{"compound": "a-Si3N4 with 4.3 NH2/nm² and 4.3 NH/nm²", "system": "MoOF4 adsorbed on a full inhibitor layer of acetic acid (bound by AcOH + NH2* → C2H3O2* + NH3; 4.3 per nm²), less one molecule per cell,, in-plane cell area 1.16 nm², pressure of the gas 10 Pa", "method": "transition-state theory on r2SCAN+rVV10", "remark": "not checked against measurements; one patch of a glass that a learned potential made; the slab has a lower form; with estimated vibrations", "log10 of the equilibrium fractional coverage by the intact molecule, ignoring reactions (400 °C)": -3.5}
{"compound": "TiN(001)–amorphous SiO2–TiN(001) junction with O added at an areal density of 1.7 nm⁻²", "system": "mean line of the regular Ti atoms inside the electrode in a stack", "method": "PBEsol ΔSCF on r2SCAN geometries", "remark": "one small model of the interface", "core-level Ti 2p3/2 binding energy (from the Fermi level, calibrated to one measured line) [eV]": 455.55}
{"compound": "α-cristobalite SiO2(101) with 4.9 single silanols per nm²", "system": "etch step (*O)3SiH + HF(g) → (*O)2SiHF + *OH (HF breaking the Si-O back bond), 1.63 nm² cell", "method": "r2SCAN+rVV10", "highest occupied level of the slab (before the step, relative to vacuum) [eV]": -8.08, "lowest unoccupied level of the slab (before the step, relative to vacuum) [eV]": -1.38, "change in the cell's outward dipole (at the transition state, from the surface before the step) [e Å]": -0.12}
{"compound": "gas-phase electron–SbCl2I collision process yielding the SbCl2⁺ fragment ion, a neutral I atom and 2 free electrons", "method": "B2GP-PLYP-D3(BJ)//ωB97X-D3(BJ)", "remark": "not checked against measurements", "thermochemical threshold energy at 0 K [eV]": 10.45}
{"compound": "amorphous HfO2 with 6.7 OH/nm²", "system": "reaction [C6H5N]H* + HfCp2Me2 → [C6H5N]Hf(C5H5)2Me* + CH4 (HfCp2Me2 = bis(cyclopentadienyl)dimethylhafnium) at a full inhibitor layer of aniline (bound by aniline + OH* → C6H6N* + H2O; 4.2 per nm²), less one molecule per cell,, in-plane cell area 1.19 nm², pressure of the gas 10 Pa", "method": "transition-state theory on r2SCAN+rVV10", "remark": "not checked against measurements; one patch of a glass that a learned potential made; with estimated vibrations", "Arrhenius activation energy of the reaction from the adsorbed state (250 °C) [eV]": 1.71, "log10 of the prefactor of the reaction from the adsorbed state in s⁻¹ (250 °C)": 10.9, "log10 of the rate constant of the reaction from the adsorbed state in s⁻¹ (250 °C)": -5.6, "log10 of the reverse rate constant in s⁻¹ (250 °C)": 1.0, "log10 of the reaction probability per collision (250 °C)": -16.8}
{"compound": "a-InGaZnO (In:Ga:Zn = 1:4:1)", "system": "O atom (bonded to 3 Ga and 1 Zn at 1.94 to 2.31 Å), quenched structure 1, no defects", "method": "r2SCAN", "remark": "such values missed their lab check; a learned potential made the glass", "quadrupole coupling C_Q of ¹⁷O [MHz]": 2.86, "field-gradient asymmetry η": 0.18}
{"compound": "amorphous InGaZnO4", "system": "O atom (bonded to 1 In, 1 Ga and 2 Zn; 3.82 Å from the defect) at interstitial H (charge -1; as H on metal; nearest metals In at 1.9 Å, Ga at 2.0 Å, Zn at 2.6 Å, Ga at 3.1 Å and Zn at 3.4 Å)", "method": "LAK on r2SCAN geometries", "remark": "such values missed their lab check; a learned potential made the glass; usually not the lowest form at this charge; the sign means little, as η is near 1", "quadrupole coupling C_Q of ¹⁷O [MHz]": 2.21}
{"compound": "thermal ALD of CoSi2 on Si-terminated CoSi2(111) from Co(EtCp)2, then SiH4, then H2", "system": "doses: 10 Pa for 2 s then 100 Pa for 10 s then 100 Pa for 10 s, with 5 s purges", "method": "a mean-field microkinetic model on rev-vdW-DF2 (worse than guessing on published processes)", "remark": "this model missed its lab check; growth from the precursor alone may be false; the model has no sink for the precursor's carbon, so any that stays limits growth; self-limited growth, with solid C favoured", "net Co growth per cycle (400 °C) [atoms/nm²]": 0.86, "net Si growth per cycle (400 °C) [atoms/nm²]": 1.7}
{"compound": "Ir(211) with adsorbed CH3", "method": "rev-vdW-DF2", "shortest bond from adsorbate C to surface Ir [Å]": 2.10, "shortest bond from adsorbate H to surface Ir [Å]": 1.87, "longest C-H bond length within the adsorbate [Å]": 1.19}
{"compound": "vitreous AlN", "system": "reaction Al-N + HF → Al-F + H-N of one molecule with one Al-N bond, at one 1.86 Å bond picked for a low product, with the attacked Al bonded to 4 N, and the leaving N to 4 Al at angles of 94°, 101° and 139° to the bond", "method": "rev-vdW-DF2 on r2SCAN+rVV10 geometries", "remark": "the same calculation in r2SCAN+rVV10 missed its lab check on reaction energies; a learned potential made the glass; other bonds change too; the search is unsure in glasses with a metal; the molecule falls apart with no barrier; the attacked bond doesn't fully break", "reaction energy (from the free gas and the empty glass, negative if favourable) [eV]": -2.23}
{"compound": "N on O's site in amorphous In-Ga-Zn oxide (In:Ga:Zn = 1:1:4)", "system": "at an O site originally bonded to Ga at 1.84 Å, Ga at 1.88 Å, Zn at 2.02 Å, Zn at 2.25 Å", "method": "r2SCAN", "remark": "a learned potential made the glass; not checked against measurements, and a related check on crystals missed; one site in one model; includes a lasting rearrangement of the glass", "transition level above valence band (+1/-1) [eV]": 0.67}
{"compound": "monoclinic zirconium(IV) oxide", "system": "Ti dopant on a Zr site, charge +2, spin 1, about C1 symmetry, nucleus: O with 3 Zr at 2.06 to 2.14 Å, 4.99 Å from the atom with the most spin", "method": "HSE06", "remark": "a lower, rearranged state exists; the sign means little, as η is near 1", "quadrupole coupling eQVzz/h of ¹⁷O [MHz]": -0.82, "field-gradient asymmetry η": 0.97}
{"compound": "fluorinated β-Ga2O3(010), θ(F) = 11.6 nm⁻²", "system": "reaction Ga(hfac)2* + F* + Hhfac(g) → Ga(hfac)3* + HF(g) at a top Ga atom (originally bonded to 3 F and 2 O), simulation cell with a 1.37 nm² cross-section parallel to the surface", "method": "RPBE//r2SCAN+rVV10", "remark": "not checked against measurements; a state may be metastable; crowded by its periodic images; the surface is metastable, as it has a lower form", "reaction energy of the ligand's uptake [eV]": 1.54}
{"compound": "Al(C2H5)2Br* → Al(C2H5)2* + Br* on the Al-terminated Al3Ta(110) surface", "method": "r2SCAN+rVV10//rev-vdW-DF2", "remark": "the same calculation in rev-vdW-DF2 missed its lab check; the top lies below the separated reactants or products", "activation barrier from the adsorbed reactant [eV]": 0.43, "energy of the transition state relative to the gas-phase reactant [eV]": -1.46}
{"compound": "interstitial hydrogen close to the interface of m-HfO2(001) with amorphous SiO2", "system": "in m-HfO2, 2.3 Å from interface 2, coordinated to 1 O for q = +1 and 2 Hf for q = -1", "method": "HISS", "remark": "one site in one model; shallow levels aren't counted; its depth differs with its charge", "stable charge with the Fermi level at the VBM of monoclinic HfO2 [e]": 1, "stable charge with the Fermi level at the CBM of monoclinic HfO2 [e]": -1}
{"compound": "the aqueous cleavage of the Si-N bond of Si(OSiH3)(NH2)2-NHSiH3 (a cluster model of silicon oxynitride) by H3PO4", "system": "3 further explicit waters, etchant at 1 mol/L, associative path", "method": "ωB97M-V/SMD//B3LYP-D4", "remark": "this method missed its lab check", "Gibbs energy of the reactant complex relative to the separated reactants (25 °C) [kJ/mol]": 7.2, "Gibbs energy of the first transition state relative to the separated reactants (Si-O forms, 25 °C) [kJ/mol]": 12.0, "Gibbs energy of the first intermediate relative to the separated reactants (adduct, 25 °C) [kJ/mol]": -27.0, "Gibbs energy of the second transition state relative to the separated reactants (H transfer, 25 °C) [kJ/mol]": -21.9, "Gibbs energy of the second intermediate relative to the separated reactants (adduct, 25 °C) [kJ/mol]": -52.6, "Gibbs energy of the third transition state relative to the separated reactants (Si-O forms, 25 °C) [kJ/mol]": -32.5}
{"compound": "a-InGaZnO (In:Ga:Zn = 2:1:1)", "system": "O atom (bonded to 1 In, 1 Ga and 1 Zn; 2.99 Å from the defect) at an O vacancy holding one H (charge +1; as H on metal; the missing O was bonded to 1 In, 1 Ga and 1 Zn; nearest metals Zn at 1.7 Å, In at 2.1 Å, Ga at 2.5 Å, Ga at 3.0 Å and Zn at 3.6 Å)", "method": "r2SCAN", "remark": "such values missed their lab check; a learned potential made the glass; includes a lasting rearrangement of the glass", "quadrupole coupling C_Q of ¹⁷O [MHz]": 4.01, "field-gradient asymmetry η": 0.18}
{"compound": "surface reaction MoOCl3(ads) + Zn(ads) → MoOCl2(ads) + ZnCl(ads) on Mo(110)", "method": "rev-vdW-DF2", "remark": "this method puts whole depositions too far uphill", "reaction energy (each species adsorbed separately) [eV]": 0.28}
{"compound": "a-InGaZnO (In:Ga:Zn = 4:2:3)", "system": "O atom (neighbours In at 2.11 Å (which has 5 O), In at 2.14 Å (6 O), In at 2.18 Å (5 O); 2.56 Å from the defect) at an O vacancy (charge +2; the missing O was bonded to 1 In, 2 Ga and 1 Zn; nearest metals In at 2.2 Å, Ga at 2.2 Å, Ga at 2.4 Å, Zn at 3.1 Å and Ga at 3.2 Å)", "method": "r2SCAN with a full core hole", "remark": "such values missed their lab check; a learned potential made the glass; the structure isn't a minimum in HSE06", "shift of the onset of the O K-edge absorption (relative to the same atom without the defect) [eV]": -0.15, "shift of the centroid of the O K-edge absorption (relative to the same atom without the defect) [eV]": -0.10}
{"compound": "a-InGaZnO (In:Ga:Zn = 5:1:6)", "system": "O atom (bonded to 2 In, 1 Ga and 1 Zn at 1.89 to 2.33 Å), quenched structure 3, no defects", "method": "r2SCAN with semicore states", "remark": "such values missed their lab check; a learned potential made the glass", "quadrupole coupling C_Q of ¹⁷O [MHz]": 2.57}
{"compound": "S/Al(111) with 3.6 S atoms nm⁻² adsorbed on the originally clean surface", "system": "removal of one surface atom as Al(g), simulation cell with a 0.83 nm² cross-section parallel to the surface", "method": "RPBE//r2SCAN+rVV10", "remark": "not checked against measurements; an upper bound", "removal energy (at the easiest site found, with any ligands taken from the surface) [eV]": 3.82}
{"compound": "β-ZrF4 (100) facet", "system": "reaction Zr(CH3)3* + F* → Zr vacancy + ZrF(CH3)3(g) at a top Zr atom (originally bonded to 6 F), simulation cell with a 1.54 nm² cross-section parallel to the surface", "method": "HSE06-D3(BJ)//r2SCAN+rVV10", "remark": "not checked against measurements", "desorption energy of the etch product [eV]": 2.46}
{"compound": "TaN(001)/a-Al2O3/TaN(001) stack", "system": "model's 2 N atoms bonded to four Ta and one Al in the electrode in a stack", "method": "PBEsol on r2SCAN geometries", "remark": "atoms' shifts narrowly missed their lab check; one small model of the interface; the stack has a lower, rebuilt form", "mean initial-state N 1s binding-energy shift (relative to the mean line inside the electrode) [eV]": -0.51, "lowest initial-state N 1s binding-energy shift (relative to the mean line inside the electrode) [eV]": -0.61, "highest initial-state N 1s binding-energy shift (relative to the mean line inside the electrode) [eV]": -0.40}
{"compound": "[Zn(CH5N)(H2O)5]2+ (solvent: water)", "system": "octahedral, singlet, ligand bound by 1 amine N; ligand, in any protonation state: methylamine", "method": "B3LYP-D4/C-PCM with no outer waters", "bond length from Zn to the ligand's amine N [Å]": 2.086, "shortest bond length from Zn to water [Å]": 2.150, "longest bond length from Zn to water [Å]": 2.178}